First-principles data

Calculations on a neutral N vacancy (V(N)) (site 2 of 4) in monoclinic Sc₂AlN₃ (No. 12) (24 atoms per supercell, pure elements as reference) with DFT (PBEsol) yield a formation energy E_f of 3.2 eV.
Calculations on a neutral Sc vacancy in ScTaB4 (Pmmm) (24-atom cell, from the pure elements) with DFT (PBEsol) yield a formation energy E_f of 5.1 eV.
With AM05, we obtain for a neutral Si vacancy (V(Si)) (site 3 of 3) in monoclinic Sn₂GeSi₅ (No. 8) (32 atoms per supercell, pure elements as reference) (remark: doubtful: it includes the strain energy of another functional's geometry) a formation energy E_f of 2.0 eV.
Calculations on a neutral Co vacancy (V(Co)) in pyrite CoS₂ (supercell size: 24 atoms, chemical potential limit: Co-rich) with PET-OMat-S (machine-learned potential) yield a formation energy E_f of 0.7 eV.
With DFT-LDA, we obtain for a neutral Sn vacancy (site 1 of 2) in SnSiGe2 (R3m) (32-atom cell, from the pure elements) a formation energy E_f of 1.8 eV.
Calculations on a neutral Si vacancy (V(Si)) (next to 1 Co, 3 Ni and 5 Ti) in orthorhombic Ti₂CoNiSi₂ (No. 31) (24 atoms per supercell, pure elements as reference) with DFT (PBE) yield a formation energy E_f of 3.5 eV.
Calculations on a neutral O vacancy (V(O)) (site 2 of 2) in rhombohedral GaAlO₃ (No. 155) (40 atoms per supercell, pure elements as reference) with MACE-MPA-0 (machine-learned potential) yield a formation energy E_f of 6.7 eV.
Calculations on neutral Co on the Hg site (Co(Hg)) in orthorhombic Y₃Hf₃CoHg₂ (No. 38) (27 atoms per supercell, pure elements as reference) with DFT (PBEsol) yield a formation energy E_f of 0.7 eV.
With DFT (PBE), we obtain for a neutral Al vacancy (site 2 of 3) in Ag2Al5 (R-3m) (28-atom cell, Ag-rich) (remark: doubtful: it includes the strain energy of another functional's geometry) a formation energy E_f of 0.6 eV.
With DFT (PBE), we obtain for a neutral Sb vacancy (V(Sb)) in half-Heusler TaRuSb (24 atoms per supercell, pure elements as reference) (remark: doubtful: it includes the strain energy of another functional's geometry) a formation energy E_f of 4.9 eV.
Calculations on a neutral Na vacancy (site 2 of 2) in Na2TaNbO6 (C2) (30-atom cell, from the pure elements) with PET-OMat-S (machine-learned potential) yield a formation energy E_f of 3.7 eV.
Calculations on a neutral Te vacancy (V(Te)) (site 4 of 7) in trigonal ScGeBi₃Te₇ (No. 156) (36 atoms per supercell, pure elements as reference) with r2SCAN+rVV10 (remark: doubtful) yield a formation energy E_f of 1.6 eV.
With MACE-MPA-0 (machine-learned potential), we obtain for neutral Al on the Hf site (Al(Hf)) (site 2 of 2) in rhombohedral Al₄Hf₃C₆ (No. 166) (52 atoms per supercell, pure elements as reference) a formation energy E_f of 3.7 eV.
Calculations on a neutral O vacancy (V(O)) (site 3 of 3) in monoclinic TiSi₂O₆ (No. 5) (36 atoms per supercell, pure elements as reference) with SevenNet-l3i5+D3(BJ) (machine-learned potential) yield a formation energy E_f of 5.6 eV.
With MACE-MPA-0 (machine-learned potential), we obtain for the neutral Ti self-interstitial (Tiᵢ) in h-BaTiO₃ (30 atoms per supercell, pure elements as reference) a formation energy E_f of 2.9 eV.
With BLYP, we obtain for a neutral C vacancy (V(C)) (site 2 of 2) in rhombohedral Ti₄C₃N (No. 166) (32 atoms per supercell, pure elements as reference) (remark: doubtful: it includes the strain energy of another functional's geometry) a formation energy E_f of 1.3 eV.